DFT results

PbZrSeS2 (Pm) by rev-vdW-DF2 (remark: doubtful: the average over energy may be far from the value at the Fermi level itself, and can even change the other way) -> near-Fermi-level density of states (DOS, window half-width ≈ 0.4 eV) 0.245 states/eV per atom
1T-PtSSe, neutral S monovacancy, 27-atom cell by r²SCAN (remark: doubtful) -> near-Fermi-level density of states (DOS, window half-width ≈ 0.4 eV) 0.252 states/eV per atom
ordered NbW$_{0.5}$Mo$_{0.5}$Se$_{4}$ (Pmm2, no. 25) by GFN1-xTB (tight binding) -> near-Fermi-level density of states (DOS, window half-width ≈ 0.4 eV) 0.551 states/eV per atom
Ti6InAlC2 (P4/mmm), Zn substituting for Al, 1 in 4 by r²SCAN -> near-Fermi-level density of states (DOS, window half-width ≈ 0.4 eV) 0.629 states/eV per atom
Ga$_{6}$VNb (C2/m, no. 12) by PBE -> near-Fermi-level density of states (DOS, window half-width ≈ 0.4 eV) 0.273 states/eV per atom
WC (R3m), neutral C interstitial, 28-atom cell by rev-vdW-DF2 -> near-Fermi-level density of states (DOS, window half-width ≈ 0.4 eV) 0.303 states/eV per atom
Fe2CoNi (Pmm2), Al substituting for Ni (next to 3 Co, 8 Fe and 1 Ni), 1 in 6 by PBEsol -> near-Fermi-level density of states (DOS, window half-width ≈ 0.4 eV) 1.102 states/eV per atom, total magnetic moment per cell 39.66 μB, max. atomic spin moment m$_{s}$ 2.402 μB
ordered Ta$_{0.5}$Nb$_{0.5}$Te$_{2}$Se$_{2}$ (P2, no. 3) by PBEsol -> near-Fermi-level density of states (DOS, window half-width ≈ 0.4 eV) 0.313 states/eV per atom, ΔH$_{mix}$ relative to TaNbTe$_{8}$ (P422) and TaNbSe$_{8}$ (P422) -3.570 meV atom⁻¹
ordered Hf$_{0.75}$Zr$_{0.25}$N (I4/mmm, no. 139), substitutional C impurity at the N site (next to 5 Hf and 1 Zr), 6.25% C by r²SCAN -> near-Fermi-level density of states (DOS, window half-width ≈ 0.4 eV) 0.285 states/eV per atom
PdIrGe (P4/nmm, no. 129), substitutional Co impurity at the Pd site, 1 in 8 by PBEsol -> near-Fermi-level density of states (DOS, window half-width ≈ 0.4 eV) 0.689 states/eV per atom, spin polarisation of the electronic states near the Fermi level -16.12 %, total magnetic moment per cell 2.695 μB, max. atomic spin moment m$_{s}$ 1.933 μB
TiMo2TaS8 (Pmm2) by PBE+D3(BJ) -> near-Fermi-level density of states (DOS, window half-width ≈ 0.4 eV) 0.497 states/eV per atom
Hf3O (R-3c), Se substituting for O, 1 in 8 by r²SCAN -> near-Fermi-level density of states (DOS, window half-width ≈ 0.4 eV) 0.465 states/eV per atom
ordered Ge$_{0.5}$SiSn$_{0.5}$C (P3m1, no. 156) by AM05 -> near-Fermi-level density of states (DOS, window half-width ≈ 0.4 eV) 0.111 states/eV per atom
SnGe (F-43m), Ga substituting for Sn, 1 in 16 by AM05 (remark: doubtful) -> near-Fermi-level density of states (DOS, window half-width ≈ 0.4 eV) 0.122 states/eV per atom
NiSi (Pmmn, no. 59), substitutional Zn impurity at the Ni site, under +0.75% of biaxial strain in the (001) plane, 25% Zn by PBEsol -> near-Fermi-level density of states (DOS, window half-width ≈ 0.4 eV) 0.373 states/eV per atom
Hf2Ti4C3N3 (Cm), Fe substituting for Ti (site 1 of 4), 12.5% Fe by LDA -> near-Fermi-level density of states (DOS, window half-width ≈ 0.4 eV) 0.360 states/eV per atom
TaSiAs (P4/nmm, no. 129), neutral Si on the Ta site, 24-atom cell by LAK -> near-Fermi-level density of states (DOS, window half-width ≈ 0.4 eV) 0.285 states/eV per atom
ReHfS$_{2}$Se$_{2}$ (P-6m2, no. 187), neutral Se monovacancy, 24-atom cell by PBE+D3(BJ) -> near-Fermi-level density of states (DOS, window half-width ≈ 0.4 eV) 0.534 states/eV per atom
ZnNaSb (P4/nmm, no. 129) by r²SCAN -> near-Fermi-level density of states (DOS, window half-width ≈ 0.4 eV) 0.103 states/eV per atom
Mo4Cr4CN7 (P3m1) by PBE (remark: doubtful) -> near-Fermi-level density of states (DOS, window half-width ≈ 0.4 eV) 0.579 states/eV per atom
Ta2VOs (Fm-3m), neutral Ta vacancy, 32-atom cell by PBE -> near-Fermi-level density of states (DOS, window half-width ≈ 0.4 eV) 0.881 states/eV per atom
AlNaSi (P4/nmm, no. 129), substitutional Ga impurity at the Al site, under +0.75% of biaxial strain in the (001) plane, 1 in 8 by PBEsol -> near-Fermi-level density of states (DOS, window half-width ≈ 0.4 eV) 0.165 states/eV per atom
Nb$_{3}$ZrC$_{4}$ (R-3m, no. 166), neutral interstitial B, 32-atom cell by optB88-vdW -> near-Fermi-level density of states (DOS, window half-width ≈ 0.4 eV) 0.327 states/eV per atom
B20 AlPt, neutral Al on the Pt site, 32-atom cell by optB88-vdW -> near-Fermi-level density of states (DOS, window half-width ≈ 0.4 eV) 0.173 states/eV per atom